Simulation summary

When B2 ScRu is calculated with r²SCAN + Boltzmann transport with electron-phonon scattering (remark: this method missed its lab check on Hall coefficients for a constant mean free path), the initial slope dρ_H/dB of the ordinary Hall resistivity at 295 K (negative if electron-like) is 0.779 ×10⁻¹⁰ m³/C and the lattice-scattering-limited Hall mobility at 295 K is 12 cm²/Vs. We ran ωB97M-V//ωB97X-D3(BJ) on the reaction of TiI₄ with H₂O₂ to form Ti(OOH)I₃ and HI in the gas phase (remark: this method missed its lab check on transition metals' reaction enthalpies) and found that its enthalpy change from reactants to products at 298 K is -24.5 kJ mol⁻¹, its molar Gibbs energy change on reaction at 100 °C and a pressure of 1 bar is -26.8 kJ mol⁻¹, its molar Gibbs energy change on reaction at 200 °C and a pressure of 1 bar is -27.9 kJ mol⁻¹, its molar Gibbs energy change on reaction at 300 °C and a pressure of 1 bar is -29.3 kJ mol⁻¹ and its molar Gibbs energy change on reaction at 400 °C and a pressure of 1 bar is -30.9 kJ mol⁻¹. We ran HSE06-D3(BJ)//r²SCAN+rVV10 on MoO2Cl2 adsorbed on a full inhibitor layer of aniline (bound by aniline + OH* → C6H6N* + H2O; 3.4 per nm²) on amorphous SiO2 with 4.1 OH per nm² (1.45 nm² cell) (remark: not checked against measurements; one patch of a glass that a learned potential made; the slab has a lower form) and found that its molecular adsorption energy (negative if bound) is -0.70 eV. We ran harmonic transition-state theory on optB88-vdW//rev-vdW-DF2 on the reaction of adsorbed Al(CH₃)₃ with adsorbed WF₆ to form adsorbed Al(CH₃)₃F and WF₅ on W(110) (remark: the same calculation in rev-vdW-DF2 missed its lab check on barriers; a pose with a barely broken bond is lower; no saddle, as the path falls straight to the products; further bonds break past the saddle) and found that its log10 of the site-normalized backward rate constant in s⁻¹ at unit coverages, 300 °C is -1.2. We ran r²SCAN ΔSCF on r²SCAN+rVV10 geometries on a surface Al atom (bonded to 3 N, and to F of the adsorbate; 1.9 Å below the adsorbate-free surface's top heavy atom) beside reacted XeF2 (split into Xe (with no bond to the surface), F (with no bond to the surface) and F (on Al)) on AlN(0001) with NH₂ (θ = 3/4) and NH₃ (θ = 1/4) coadsorbed on separate top-layer Al atoms (at a coverage of 1.00/nm²) (remark: its lab check passed, but had no case like this; the slab has an unscreened polarization field; the slab's own field lowers the top's lines by roughly 0.55 eV against the substrate's; its calibration, in a metal, may not carry over; other products may be lower) and found that its binding energy Eb of the aluminum 2p3/2 level with respect to the vacuum level of the surface without adsorbates (calibrated to one measured line) is 77.36 eV. When a Ga atom (bonded to 5 O; to 4 O without the defect; 3.90 Å from the defect) at interstitial H (charge -1; as H on metal; nearest metals Ga at 1.7 Å, Zn at 1.8 Å, Ga at 2.9 Å, Zn at 2.9 Å and Ga at 3.2 Å) in a-InGaZnO₄ is calculated with DFT-r2SCAN (remark: not checked against measurements; a learned potential made the glass; usually not the lowest form at this charge; without the cell's charged background, about 0.2 eV higher per unit of positive charge; with the core hole its sign may differ), the Ga 1s binding energy shift in the initial-state approximation, relative to the Ga mean in the pristine film is -0.01 eV and the Ga 1s binding energy shift in the initial-state approximation, relative to the same atom without the defect is -0.11 eV. We ran HSE06 on r²SCAN+rVV10 geometries on a free-standing (001) film of 8 cation layers cut from tetragonal (P42/nmc) HfO2 (indexed on a 3.6 × 3.6 × 5.2 Å cell, bare) (remark: not checked against measurements; the k-mesh can miss a band edge) and found that its ionisation potential averaged over the two faces is 8.41 eV, its EA (average of both surfaces) is 3.05 eV and its calculated bandgap (counting any surface states) is 5.36 eV. When an O atom (bonded to 2 In, 1 Ga and 1 Zn; 2.73 Å from the defect) at an O vacancy holding one H (charge -1; as H on metal; the missing O was bonded to 2 In and 1 Zn; nearest metals In at 1.6 Å, In at 2.1 Å, In at 2.2 Å, Zn at 2.6 Å and Zn at 3.1 Å) in amorphous multicomponent oxide with In, Ga and Zn cations in a mole ratio of 3:1:1 is calculated with DFT-r2SCAN (remark: such values missed their lab check; a learned potential made the glass; it may ionize in a larger cell; metals trap two of the electrons, and in HSE06 such forms are almost never as stable as charge +1), the nuclear quadrupole coupling constant C_Q of ¹⁷O is -2.10 MHz and the electric-field-gradient (EFG) asymmetry η is 0.72. When the reaction [C4H9S]* + MoCp2H2 → H* + [C4H9S]MoH(C5H5)2* (MoCp2H2 = bis(cyclopentadienyl)dihydridomolybdenum) at a full inhibitor layer of butanethiol (bound by BuSH → C4H9S* + ½ H2; 5.9 per nm²), less one molecule per cell, on clean (110) surface of molybdenum (cell footprint 1.54 nm², gas pressure set to 10 Pa) is calculated with transition-state theory on rev-vdW-DF2//r²SCAN+rVV10 (remark: not checked against measurements; from a constrained structure, not a true saddle; the product can fall back, so it assumes a further step that takes 1 s; the top may be a constrained point on the way into the layer; with estimated vibrations), the log10(r_net / s⁻¹) per site at 150 °C, competing reactions neglected is -11.5, the log10(r_net / s⁻¹) per site at 250 °C, competing reactions neglected is -12.1 and the log10(r_net / s⁻¹) per site at 350 °C, competing reactions neglected is -12.4. We ran rev-vdW-DF2 on an ordered monolayer of the aminosilane C16H21NSi (O-H* + R-SiMe2(NMe2) → O-SiMe2R* + HNMe2, R = biphenyl-4-yl) on α-Al₂O₃(0001) (hydroxylated, 15.3 μ-OH/nm²) (3.41 molecules/nm², 2 per cell) (remark: this kind of calculation missed its lab check; such changes were mostly too negative; includes a rearrangement of the surface) and found that its ΔΦ (vacuum level shift, no band bending) is 0.71 eV. When the Al-terminated γ-TiAl(110) surface with one topmost-layer Al atom replaced by Mo (reference cell for Miller indices: 4 atoms) is calculated with rev-vdW-DF2, the Δz of Mo from the topmost clean-surface atoms (positive outward) is -0.09 Å, the shift of Mo from its lattice site is 0.09 Å, the shortest Mo–Ti distance is 2.60 Å, the shortest Mo–Al distance is 2.66 Å, the net Bader charge of Mo is -1.20 e and the maximum displacement of the host atoms is 0.17 Å. We ran r²SCAN+rVV10 on pseudomorphic Os on Ta(110) (1 monolayer) and found that its electron work function is 4.53 eV, its shortest adlayer–Ta(substrate) interatomic distance, first adlayer is 2.56 Å, its average Bader charge of the first-layer atoms is -0.64 e, its absolute Hirshfeld spin moment per atom of the top layer is 0.00 Bohr magnetons and its d-band center of the topmost atomic layer (EF = 0) is -1.46 eV.